r2SCAN+rVV10 run on Li2AgI3 in Cc finished: electron occupation of the 4d subshell per silver atom = 10, centroid of the occupied Ag 4d PDOS (E_VBM = 0) = -2.45 eV, electron occupation of the 5p subshell per iodine atom = 5.6, centroid of the occupied I 5p PDOS (E_VBM = 0) = -1.77 eV
DFT (r2SCAN) run on YZr2Al in Cmcm finished: electron occupation of the 4d subshell per yttrium atom = 1.9, mean energy of the filled yttrium 4d states measured from the Fermi level = -1.19 eV, electron occupation of the 4d subshell per zirconium atom = 3.1, mean energy of the filled zirconium 4d states measured from the Fermi level = -1.21 eV, electron occupation of the 3p subshell per aluminum atom = 2.5, mean energy of the filled aluminum 3p states measured from the Fermi level = -1.37 eV